Compound	Symmetry	System	Method	Remark	Result
complex of O with a Si dangling bond (three Si neighbors) in the vicinity of the Si(001)/Al₂O₃ interface	-	0.9 Å deep in Si, interface 1, top Al₂O₃/Si(001) interface	DFT-HSE06	one site in one model; the site was built around H, so may be tight; a lower structure may be missing; the passivant also bonds to other atoms; not checked against measurements	dissociation energy for release of a free O atom, defect charge q = -1 in both initial and final states 6.39 eV; oxygen binding energy referenced to the free atom for a Fermi level at the silicon valence band edge (positive when bound) 5.75 eV; binding energy relative to an isolated O atom with the Fermi level at Si midgap (positive = bound) 6.36 eV; E_bind (isolated O atom reference, E_F = E_CBM(Si), > 0 if bound) 6.39 eV
monolayer GaSe-type InS on a polar monolayer of α-In2Se3-type Ga2Se3	-	1×1 on 1×1 cells, the polar layer strained to fit, the polar layer's dipole towards GaSe-type InS, which lies on its fourfold side	r2SCAN+rVV10	not checked against measurements	conduction band offset (GaSe-type InS's edge minus the polar layer's) -0.612 eV; conduction band edge of GaSe-type InS relative to the vacuum below the polar layer -5.613 eV
hydroxylated m-HfO₂(1̄11) (2.3 terminal OH, 2.3 bridging OH and 2.3 H₂O per nm²)	-	reaction O-H* + AlMe2(OiPr) → O-AlMe(OiPr)* + CH4 (first ligand exchange), slab model with a 1.31 nm² lateral cell	transition-state theory on rev-vdW-DF2//r2SCAN+rVV10	r2SCAN+rVV10 missed its lab check on barriers; other bonds change too	log10 of the rate constant in s⁻¹ from the adsorbed state at 100 °C 5.5; log10 of the rate constant in s⁻¹ from the adsorbed state at 200 °C 7.0; log10 of the rate constant in s⁻¹ from the adsorbed state at 300 °C 8.0; log10 of the rate constant in s⁻¹ from the adsorbed state at 400 °C 8.6
surface Si₃H₈ splitting into SiH₃SiH₂ and SiH₃, all adsorbed, on Ni/Si-terminated NiSi(111) precovered with 6.9 Cl per nm²	-	slab area 1.16 × 10⁻¹⁴ cm² per cell	RPBE//rev-vdW-DF2	not checked against measurements; an adsorbed state may be short-lived	reaction energy for separately adsorbed reactants and products -0.12 eV
hydroxylated m-ZrO₂(1̄11) at a bridging OH coverage of 4.5 nm⁻²	-	Zr atom (in C5H5Zr; bonded to 5 C, and to 3 O of the surface) of the adsorbed product of the step O-H* + (O)2Zr(C5H5)(NMe2)* → (O)3Zr(C5H5)* + HNMe2 (earlier: ZrCp(NMe2)3 binds at O-H and loses NMe2 as HNMe2, then the grafted group loses NMe2 as HNMe2 to another O-H), surface coverage 0.75 nm⁻²	PBEsol ΔSCF on r2SCAN+rVV10 geometries	not checked against measurements; the product may have lower forms; less sure for a transition metal in a compound	core-electron binding-energy shift, Zr 3d5/2, relative to Zr bonded to 3 N and 5 C in ZrCp(NMe2)3 gas 0.41 eV
conversion of surface-bound cyclo[CCH(O)CH₂CH₂CCHCHCH₂] to cyclo[CCH(O)CH₂CH₂CCHCHCH] by O adatoms, with OH* as co-product, on Rh(100)	-	-	harmonic transition-state theory on rev-vdW-DF2	this method missed its lab check on barriers	log10 of the forward rate coefficient in s⁻¹ per surface site at 200 °C, for unit coverages of the reactants 2.4; log10 of the forward rate coefficient in s⁻¹ per surface site at 300 °C, for unit coverages of the reactants 4.3; log10 of the forward rate coefficient in s⁻¹ per surface site at 400 °C, for unit coverages of the reactants 5.6; log10 of the reverse rate constant in s⁻¹ at 300 °C, per site at unit coverages 1.3
monoclinic (P21/c) ZrO2 with Gd on 12.5% of the cation sites and F on 6.25% of the anion sites	-	stress-free, one quasi-random Zr28Gd4O60F4 cell	DFT-r2SCAN	not checked against measurements	energy relative to the polar orthorhombic Pca2_1 phase -37.0 meV per formula unit
a-GaZnO (Ga:Zn = 2:1)	-	O atom (bonded to 2 Ga and 1 Zn; 3.29 Å from the defect) at an O vacancy holding two H (charge 0; as two H on metals; the missing O was bonded to 3 Ga; nearest metals Ga at 1.8 Å, Ga at 2.1 Å, Ga at 2.2 Å, Zn at 3.4 Å and Ga at 3.5 Å)	LAK on r2SCAN geometries	such values missed their lab check; a learned potential made the glass	¹⁷O NMR quadrupolar coupling parameter C_Q 4.98 MHz
reaction Mo(CH2CHCH2)Cp(CO)2* + O* → Mo(CH2CHCH2)Cp(CO)* + CO2* on Mo(110) precovered with 9.1 O per nm²	-	slab area 1.75 × 10⁻¹⁴ cm² per cell	RPBE//rev-vdW-DF2	the barrier may be too high, as the path starts above the reactants' lowest state; a lower path, on which other bonds change too, may exist; no saddle, and the path may rise further	activation energy along the proposed path, from separately adsorbed reactants 1.68 eV
otherwise clean (110)-oriented GaSb surface	-	reaction Ga(C2H5)2* → GaC2H5* + H* + C2H4(g) (β-hydride elimination; the group's β H atom goes to a surface Ga atom that is three or more bonds from its site) at two bonded surface atoms (Ga-H and Sb-Ga(C2H5)2), slab model with a 1.58 nm² lateral cell	RPBE//r2SCAN+rVV10	not checked against measurements	overall reaction energy, products separated 0.82 eV; ΔE_rxn (adsorbed products, before desorption) 0.82 eV; ΔE_des of the gaseous product 0.00 eV
one adsorbed C atom on the bare (110) surface of RuAl	-	-	rev-vdW-DF2	-	d_min(adatom–Ru) at the saddle point of the lowest-energy hopping path 1.76 angstrom; Δz from the clean surface's topmost atom, at the saddle point of the hop with the lowest activation energy 1.30 angstrom; Bader charge at the transition state of the lowest-barrier hop -0.99 e; magnitude of the adatom's Hirshfeld spin moment at the transition state of the lowest-barrier hop 0.00 μ_B
amorphous In-Ga oxide (In:Ga = 3:1)	-	Ga atom (bonded to 5 O; 3.33 Å from the defect) at an O vacancy holding one H (charge +1; as H on metal; the missing O was bonded to 3 In; nearest metals In at 2.2 Å, In at 2.5 Å, In at 2.6 Å, In at 2.8 Å and Ga at 3.0 Å)	LAK on r2SCAN geometries	such values missed their lab check; a learned potential made the glass	C_Q(⁷¹Ga) 22.4 MHz
otherwise H-terminated Si(110)	-	reaction SiCl4(g) → SiCl3* + Cl* (dissociative adsorption) at two top atoms that face each other across a trough (bare Si and bare Si), slab model with a 1.25 nm² lateral cell	r2SCAN+rVV10	-	R(Si-Si) in the transition-state geometry, new bond 3.36 angstrom; R(Cl-Si) in the transition-state geometry, new bond 2.66 angstrom; TS bond length of the Si–Cl bond that is cleaved 2.13 angstrom; lower bound on the imaginary frequency of the transition state 123 cm⁻¹
distorted, bare (100) slab of cubic TaN	-	surface Ta atom (bonded to 5 N, and to O of the adsorbate; 0.4 Å below the adsorbate-free surface's top heavy atom) beside intact adsorbed OH, surface coverage 0.65 nm⁻²	RPBE ΔSCF on r2SCAN+rVV10 geometries	its lab check passed, but had no case like this; the thin slab distorts; the surface is metastable, as it has a lower form; the slab is probably too thin, so it may be 0.4 eV off	ΔBE(Ta 4f7/2) vs. the substrate peak 0.19 eV
(011̄2)-oriented InF₃ surface	-	reaction In(CH3CN)* + 3 F* → In vacancy + InF3(CH3CN)(g) at a top In atom (originally bonded to 6 F), periodic surface cell, 1.17 nm² in area	rev-vdW-DF2//r2SCAN+rVV10	not checked against measurements	ΔE_des of the etch product 4.06 eV
α-cristobalite SiO₂(101) surface with 4.9 single silanol groups per nm²	-	O atom (in C4H10AlO3; bonded to 2 O) of the adsorbed product of the step O-AlEt2* + O3 → O-AlEt(CH2CH2-OOOH)* (earlier: AlEt3 monomer binds at O-H and loses Et as C2H6), surface coverage 0.61 nm⁻²	HSE06 ΔSCF on r2SCAN+rVV10 geometries	its lab check passed, but had no case like this; the product may have lower forms; less sure, as electrons probably drifted into a level that the hole pulls down	O 1s binding energy (referenced to the vacuum level of the adsorbate-free surface, calibrated to one measured line) 540.23 eV; ΔBE(O 1s) vs. the substrate peak 2.28 eV
(2×2) reconstruction of clean InAs(111)B	-	reaction PH3(g) → PH2* + H* (dissociative adsorption) at two atoms of one trimer (bare As and bare As), slab model with a 1.92 nm² lateral cell	transition-state theory on r2SCAN+rVV10	this method missed its lab check on barriers	log10 of the number of barrier crossings per second per free site from the gas at 1 Torr, 400 °C -10.8; log10 of the number of barrier crossings per second per free site from the gas at 1 Torr, 550 °C -8.1; log10 of the number of barrier crossings per second per free site from the gas at 1 Torr, 700 °C -6.2; log10 of the rate constant in s⁻¹ from the adsorbed state at 400 °C -3.8; log10 of the rate constant in s⁻¹ from the adsorbed state at 550 °C -0.9; log10 of the rate constant in s⁻¹ from the adsorbed state at 700 °C 1.2
alpha-Al₂O₃	-	Cl_{O}-Cl_{O} associate, most favourable atomic arrangement for each defect charge	DFT-r2SCAN	not checked against measurements	transition level ε(2+/0) measured from the VBM 6.33 eV; rate of change with pressure of E_T − E_V for the (+2/0) level 21 meV/GPa; d(E_C − E_T)/dp, +2/0 level 29 meV/GPa
β-SiC	-	Be_{Si} defect, -1 charge state with 1 unpaired e⁻	HSE06 (partly with r2SCAN force constants) + T-matrix	not checked against measurements; the defect's scattering is probably a little low; a charged defect's resonance can depend on the cell's size; leaves out scattering by the defect's spin or reorientation; from a small supercell, whose images affect the defect strongly	lowest resonance frequency in phonon scattering from the phase shifts, including broad resonances 12 THz
Re_4 on clean GaN(101̄0)	-	lowest-energy structure found, unreacted with the surface	HSE06+D3(BJ)//r2SCAN+rVV10	the same calculation in r2SCAN+rVV10 missed its lab check; rests on an intact structure that is metastable against reacting with the surface	E_b/n relative to isolated adatoms (positive = attractive) 1.70 eV; E_2 + E_2 − E_N (adsorbed clusters, N the total number of atoms) 1.78 eV
non-crystalline In–Ga–Zn oxide with [In]:[Ga]:[Zn] = 1:2:1	-	O atom (bonded to 1 In and 2 Ga; 3.71 Å from the defect) at an O vacancy holding one H (charge -1; as H on metal; the missing O was bonded to 1 In, 1 Ga and 1 Zn; nearest metals In at 1.6 Å, Zn at 1.9 Å, Ga at 2.1 Å, Ga at 3.1 Å and Ga at 3.3 Å)	LAK on r2SCAN geometries	such values missed their lab check; a learned potential made the glass; it may ionize in a larger cell; metals trap two of the electrons, and in HSE06 such forms are almost never as stable as charge +1; includes a lasting rearrangement of the glass	¹⁷O NMR quadrupolar coupling parameter C_Q -2.89 MHz
antiferrodistortive SrTiO₃	-	Vac_{Ti} defect, overall spin moment 1 μB when the defect charge is -1, 0 μB when it is -2, metastable arrangement when it is -2	DFT-HSE06	one charge is never the lowest (negative U); depends on the cell's size; may include a distortion of the host itself	mass-weighted structural difference ΔQ = (Σ m_i ΔR_i²)^½ between charge states -1 and -2 3.04 amu^½ Å; largest atomic displacement between the -1 and -2 charge states 0.28 angstrom
gas-phase protolysis Al(CH₃CH(CH₃)O)(CH₃)₂ + PH₃ → Al(CH₃)₂(PH₂) + CH₃CH(CH₃)OH	-	-	transition-state theory with Eckart tunneling on r2SCAN-D4//ωB97X-D3(BJ)	the same calculation in ωB97M-V missed its lab check on rates	log10 rate constant (cm3 molecule-1 s-1, 100 °C, high-P limit) -22.3; log10 rate constant (cm3 molecule-1 s-1, 200 °C, high-P limit) -20.4; log10 rate constant (cm3 molecule-1 s-1, 300 °C, high-P limit) -19.2; log10 rate constant (cm3 molecule-1 s-1, 400 °C, high-P limit) -18.4
AlN	P6₃mc, #186	O substituting for N at an a-type threading edge dislocation (TED), Burgers vector 1/3⟨11-20⟩, line along [0001], glide plane (1-100), core structure: 4 ring, one defect per 10.0 Å of line	DFT-r2SCAN	-	nearest-neighbor distance of O in bulk, q = +1 1.95 angstrom; Löwdin atomic charge on O in the bulk (q = +1) -0.77 e